Calculations on B20 RhSi (P213) with GGA-PBEsol yield a heat of formation of -0.9 eV/atom. Measurements on it find a formation enthalpy of -122.17 kJ/mol. With r²SCAN, we obtain for MgAuIn (F-43m) a heat of formation of -0.5 eV/atom.